{"formula": "Bi5As4Te", "sg": "Immm", "case": "external pressure of 1 GPa", "xc": "DFT-r2SCAN", "electronic DOS in a window of about ±0.2 eV centered on the Fermi energy [states/eV per atom]": 0.357}
{"formula": "Al2SSeTe", "sg": "Cm", "case": "in the unit cell of Ga2SSeTe", "xc": "DFT-r2SCAN", "bulk modulus B [GPa]": 31}
{"formula": "MnFe2Cd", "sg": "P4/mmm", "xc": "PET-OMat-S (machine-learned potential)", "isotropic shear modulus μ (Hill approximation) [GPa]": 38.41, "E_Hill [GPa]": 101.3, "elastic stiffness coefficient c11 [GPa]": 119.3, "elastic stiffness coefficient c12 [GPa]": 99.11, "elastic stiffness coefficient c13 [GPa]": 69.18, "elastic stiffness coefficient c33 [GPa]": 126.4}
{"formula": "UCoGa5", "sg": "P4/mmm", "case": "+3% uniaxial strain along [001], other dimensions held", "xc": "DFT-PBEsol", "electronic DOS in a window of about ±0.2 eV centered on the Fermi energy [states/eV per atom]": 0.755, "strain energy per atom [meV atom⁻¹]": 10.02, "axial stress under uniaxial loading (tensile positive) [GPa]": 6.105}
{"formula": "Sc3Co2Ga", "sg": "P4/mmm", "case": "NM calculation", "xc": "BEEF-vdW", "electronic DOS in a window of about ±0.4 eV centered on the Fermi energy [states/eV per atom]": 0.657, "energy relative to the ferromagnetically initialized state [meV per Co atom]": 34.39}
{"formula": "V2Sn2S7Se", "sg": "P3m1", "case": "external pressure of 1 GPa", "xc": "rVV10", "remark": "doubtful: the average over energy may be far from the value at the Fermi level itself, and can even change the other way", "electronic DOS in a window of about ±0.4 eV centered on the Fermi energy [states/eV per atom]": 0.425}
{"formula": "Sc6BC", "sg": "P2/m", "case": "+0.8% isotropic strain within the (001) plane", "xc": "DFT-r2SCAN", "volume [Å^3/atom]": 21}
{"formula": "LiS", "sg": "F-43m", "xc": "BEEF-vdW", "formation enthalpy [eV per atom]": -0.4}